Simulation summary

## 180° domain wall on (010) in ferroelectric orthorhombic Pca2_1 Hf0.5Zr0.5O2 with Al substituted for Hf at the wall, with the tetragonal pattern reversed and the polar layers in register, which is locally Pbca, cations ordered in planes that alternate along c, at +1% biaxial strain across the polar axis, charge -1, defect at (0, 0, 0) of the non-polar parent's cell, one defect per 53 Å² of wall, wall moving with oxygen crossing the cation plane
PBEsol on r2SCAN+rVV10 geometries results
remark: not checked against measurements; uncorrected for its images' field, which can attract the wall
domain-wall step barrier through the defect, easier direction: 0.620 eV
energy barrier for the DW to step through the point defect, hard direction of motion: 0.864 eV
highest overall energy barrier for domain-wall motion past the defect in the easier direction: 1.040 eV
overall DW propagation barrier across the defect site (harder direction): 1.042 eV